With transition-state theory on rev-vdW-DF2//r2SCAN+rVV10, we obtain for TaCl5 adsorbed on bare Ru(0001) (1.01 nm² cell, gas at 10 Pa) (remark: this method missed its lab check on desorption) a log10 of the equilibrium fractional coverage of the molecular (non-dissociated) precursor state at 250 °C, ignoring its reactions of 0.0.

With transition-state theory on HSE06-D3(BJ)//r2SCAN+rVV10, we obtain for the reaction O-[C4H12NSi]* + Hf(NMe2)4 → O-Hf(NMe2)3* + [C4H12NSi]NMe2 (Hf(NMe2)4 = tetrakis(dimethylamido)hafnium) at a full inhibitor layer of bis(dimethylamino)dimethylsilane (bound by SiMe2(NMe2)2 + H* → SiC4H12N* + C2H7N; 1.7 per nm²), less one molecule per cell, on a-HfO2 slab with 6.7 surface OH per nm² (A = 1.19 nm², P = 10 Pa) (remark: not checked against measurements; from a constrained structure, not a true saddle; one patch of a glass that a learned potential made; with estimated vibrations) a log10[k(250 °C)/s⁻¹] for the adsorbed precursor state reacting of -7.2.

Calculations on missing oxygen atom in the amorphous In2O3 network (sample #5, 180 atoms) with r2SCAN meta-GGA (remark: a learned potential made the glass; not checked against measurements) yield an E_mean over all locally relaxed O sites − E_min (lowest found), charge state +2 of 1.29 eV and a std. dev. of the energy over all O sites, charge +2, locally relaxed structures of 0.66 eV.

With RPBE, we obtain for AlNi (space group Pm-3m, no. 221) (under [100] uniaxial compressive stress) (remark: past the first instability in r2SCAN) a compressive true stress σ_true at 12% compressive strain of 23.8 GPa, a compressive true stress σ_true at 14% compressive strain of 32.7 GPa, a compressive true stress σ_true at 16% compressive strain of 44.0 GPa, a compressive true stress σ_true at 18% compressive strain of 57.7 GPa, a compressive true stress σ_true at 20% compressive strain of 73.9 GPa and a compressive true stress σ_true at 22% compressive strain of 92.3 GPa.

With r2SCAN + one-dimensional multiphonon theory with HSE06 coupling, we obtain for P_Si in alpha-quartz SiO2 (total magnetic moment 0 μB for q = +1 and 1 μB for q = 0) (remark: one charge is never the lowest (negative U); such values missed their lab check badly, and real capture can be far faster) a σ_p (direct multiphonon, 300 K, q = 0) of 1.7e-20 cm².

Calculations on the reaction [C5H7O2]* + MoO2Cl2 → Cl* + [C5H7O2]MoO2Cl* at a full inhibitor layer of acetylacetone (enol) (bound by Hacac → C5H7O2* + ½ H2; 3.3 per nm²) on Mo(110) (clean surface) (A = 1.54 nm², P = 10 Pa) with transition-state theory on r2SCAN+rVV10 (remark: not checked against measurements; an unconfirmed saddle; the adsorbed precursor is ionized, so this holds only at about one per cell; the product can fall back, so it assumes a further step that takes 1 s; with estimated vibrations) yield a log10 of the site-normalized net reaction rate in s⁻¹ at 250 °C, with competing channels neglected of -10.9, a log10 of the site-normalized net reaction rate in s⁻¹ at 400 °C, with competing channels neglected of -11.7 and a log10 of the site-normalized net reaction rate in s⁻¹ at 550 °C, with competing channels neglected of -12.1.

Calculations on gaseous BClBr2⁻ (doublet, anion of: dibromochloroborane) with ωB97X-D3(BJ) yield a B–Cl interatomic distance of 1.831 angstrom, a distance from the boron centre to a ligand bromine atom of 2.014 angstrom, a Br–B–Br angle of 112 degrees, a smallest bromine–boron–chlorine angle of 112 degrees and a maximum Br-B-Cl angle of 113 degrees.

Calculations on an O atom (neighbours Ga at 1.81 Å (which has 4 O), Ga at 1.85 Å (4 O), Zn at 1.95 Å (4 O)) in amorphous InGaZnO4 (cooled at 3 K/ps) (defect-free, quenched sample 4) with LAK ΔSCF on r2SCAN geometries (remark: not checked against measurements; a learned potential made the glass) yield a XPS chemical shift ΔE_b of the O 1s level relative to its mean in the defect-free film of -0.11 eV.

Calculations on the gas-phase reaction GeH3(SiH3) → GeH2(SiH3) + H with a collision-limit estimate on CCSD(T)//PBE0-D3(BJ) (remark: not checked against measurements) yield a maximum possible log10 k∞ at 200 °C, k∞ in s⁻¹ of -20.7, a maximum possible log10 k∞ at 300 °C, k∞ in s⁻¹ of -14.1 and a maximum possible log10 k∞ at 400 °C, k∞ in s⁻¹ of -9.4.

Calculations on an In atom (neighbours O at 2.08, 2.17, 2.18, 2.23, 2.26 and 2.31 Å; nearest metal Zn at 2.85 Å; 4.32 Å from the defect) at an O vacancy (charge +1; the missing O was bonded to 2 In and 2 Zn; nearest metals Zn at 2.0 Å, In at 2.3 Å, Zn at 2.5 Å, In at 2.9 Å and Zn at 3.3 Å) in a-In-Zn-O (cation ratio In:Zn = 1:5) with LAK on r2SCAN geometries (remark: a learned potential made the glass; it may ionize in a larger cell; this form is never the stable one in HSE06) yield a s-channel spin population in the atom's projector augmented-wave sphere of 0.006 electrons, a p-projected spin density integrated over the atomic PAW sphere of 0.001 electrons and a d-projected spin population within the atomic PAW sphere of 0.000 electrons.

Calculations on the gas-phase dissociative electron attachment e⁻ + H2SO4 → HOSO3 + H⁻ (parent molecule: sulfuric acid) with CCSD(T)//ωB97X-D3(BJ) (remark: not checked against measurements) yield a 0 K thermochemical threshold energy of 3.97 eV.

Calculations on ZnO (space group P63mc, no. 186) (wurtzite, (11-22)[-1-123] shear, all other stress components relaxed) with r2SCAN meta-GGA yield a volumetric strain at a shear strain of 21% of -2.6 %, a volumetric strain at a shear strain of 24.5% of -3.7 %, a volumetric strain at a shear strain of 26.2% of -4.2 % and a volumetric strain at a shear strain of 28% of -4.9 %.